AuBHf [Cmcm] by r2SCAN meta-GGA -> mean interband ε2 from 800 to 2500 nm 17
B2Ta2V3 [C2/m] by r2SCAN meta-GGA -> mean interband ε2 from 800 to 2500 nm 32
Ca4H12Rh3 [Im-3m] by r2SCAN meta-GGA -> mean interband ε2 from 800 to 2500 nm 5.5
ZnZr [Pnma] by r2SCAN meta-GGA -> mean interband ε2 from 800 to 2500 nm 37
AgPd [Pmmn] by r2SCAN meta-GGA -> mean interband ε2 from 800 to 2500 nm 25
Cu8In3Mg [R3m] by r2SCAN meta-GGA -> mean interband ε2 from 800 to 2500 nm 24
AsGe2Sc6Se3 [C2/m] by r2SCAN meta-GGA -> mean interband ε2 from 800 to 2500 nm 7.7
Au4CuPd4 [I4/mmm] by r2SCAN meta-GGA -> mean interband ε2 from 800 to 2500 nm 27